Within PBE+D3, InAlO$_3$ in P6$_3$/mmc (4.5 GPa) is found to have an electron effective mass of 0.27 m_e.

Within PBE, Si$_2$GeSn in Pm (+3% isotropic strain within the (010) plane) is found to have a longest distance from Si to its first shell of neighbours of 2.722 Å and a strain normal to the (010) plane of -1.501 %.

Within PET-OMat-S (machine-learned potential), MgCdZn$_2$S$_4$ in Amm2 (remark: without LO-TO splitting) is found to have a highest zone-center phonon of 331 cm-1.

Within PBE, a sheet of LiBiCl$_4$ is found to have a hole mass (harmonic mean over directions) of 1.158 m_e.

Within HSEsol, a sheet of Bi2SeTe2 is found to have an ionization potential of 5.86 eV.

Na$_3$CrP$_2$O$_8$ in C2/c was studied in PBE+U, where its formation energy equals -2.61 eV/atom.

GaAl5P6 in Cm (+1% biaxial strain in the (100) plane) was studied in PBEsol, where its calculated smallest direct gap equals 1.758 eV.

Within PBEsol, CoNi$_2$GeSi$_2$ in Pmm2 (4 GPa) is found to have a lattice constant a of 2.982 Å, a lattice constant b of 3.256 Å, a lattice constant c of 14.11 Å, a density of 7.398 g/cm³, a mean distance to the nearest neighbour of 2.319 Å and a mean distance from the Co site to its 10 nearest neighbours of 2.491 Å.